DFT results

We ran r2SCAN, harmonic on BaCuScS$_{3}$ (space group Cmcm, No. 63) (element: Ba) and found that its minimum optical phonon frequency at q = 0 (r2SCAN, imaginary given as negative) is 65 cm^-1, its highest zone-centre mode frequency from r²SCAN, neglecting LO–TO splitting is 316 cm^-1, its lowest r2SCAN phonon frequency at zone-boundary points q = G/2 (negative if imaginary) is 41 cm^-1, its max. imag. phonon freq. (r2SCAN, listed as negative, 0 if none) is 0 cm^-1, its maximum phonon frequency (r2SCAN) is 348 cm^-1 and its average phonon frequency ⟨ω⟩ calculated with r2SCAN is 186 cm^-1.